hydroxylated (1̄11) face of monoclinic-phase HfO₂ bearing 2.3 terminal and 2.3 bridging OH groups per square nanometer, C atom (in C6H14O2Ti; bonded to H, O and 2 C; C-O 1.45 Å, C-C 1.52 Å) of the adsorbed product of the step O-H* + O-Ti(OiPr)3* → (O)2Ti(OiPr)2* + iPrOH (earlier: Ti(OiPr)4 binds at O-H and loses OiPr as iPrOH), coverage 0.76 × 10¹⁴ cm⁻² | PBEsol ΔSCF on r2SCAN+rVV10 geometries (remark: not checked against measurements; the product may have lower forms) | core-level C 1s binding-energy shift (relative to C bonded to H, O and 2 C in gaseous Ti(OiPr)4) -0.94 eV
SiO₂(101) (α-cristobalite, OSiMe3: 2.4 nm⁻², OH: 2.4 nm⁻²), C atom (in a molecule with no bond to the surface; bonded to 2 H and 2 C; one of 2 alike) of intact adsorbed 3-hexyne, coverage 0.61 × 10¹⁴ cm⁻² | HSE06 ΔSCF on r2SCAN+rVV10 geometries (remark: not checked against measurements; one of several forms of this termination; at best metastable, as a reacted form is lower) | core-level C 1s binding-energy shift (relative to C bonded to 2 H and 2 C in gaseous hexyne) -0.66 eV
hydroxylated α-Al₂O₃(0001) surface with 15.3 bridging OH groups per nm², C atom (in C4H10AlO; bonded to 3 H and C; one of 2 alike) of the adsorbed product of the step O-H* + AlMe2(OiPr) → O-AlMe(OiPr)* + CH4, coverage 0.73 × 10¹⁴ cm⁻² | r2SCAN ΔSCF on r2SCAN+rVV10 geometries (remark: not checked against measurements; the product may have lower forms) | core-level C 1s binding-energy shift (relative to C bonded to 3 H and C in gaseous AlMe2(OiPr)) -1.46 eV | initial-state part of the C 1s shift (relative to C bonded to 3 H and C in gaseous AlMe2(OiPr)) -0.76 eV
bare β-Si3N4(10-10), C atom (in C2H5; bonded to 2 H and C, and to Si of the surface) of reacted ZnEt2 (split into C2H5Zn (on N) and C2H5 (on Si)), coverage 0.76 per nm² | r2SCAN ΔSCF on r2SCAN+rVV10 geometries (remark: not checked against measurements; other products may be lower) | core-level C 1s binding-energy shift (relative to C bonded to 2 H, C and Zn in gaseous ZnEt2) 0.42 eV | initial-state part of the C 1s shift (relative to C bonded to 2 H, C and Zn in gaseous ZnEt2) 1.20 eV | final-state (screening) part of the C 1s shift (relative to C bonded to 2 H, C and Zn in gaseous ZnEt2) -0.78 eV